With TASK, we obtain for GaAl$_{3}$As$_{2}$PSb [Pm] (-0.5% biaxial strain in the (001) plane) a calculated minimum direct energy gap of 1.050 eV.